Calculated properties

formula	symmetry	system	theory	limiting solar efficiency of a film 500 nm thick with spin-orbit coupling [%]	electronic permittivity by independent particles with spin-orbit coupling
Ga5As5H5IBr4	Cm	gap: HSE06, wavelength: 589, thickness: 500	r2SCAN with spin-orbit coupling, by independent particles and with the shift to HSE06's gap	24.3	5.70